Computed values

Formula  Symmetry  Method  Directionally averaged hole effective mass (harmonic mean) [m_0]
orthorhombic La<sub>3</sub>NbO<sub>7</sub>  Cmcm, orthorhombic  r2SCAN  2.122
trigonal AsO<sub>6</sub>PbSb  P312, trigonal  LMBJ  0.710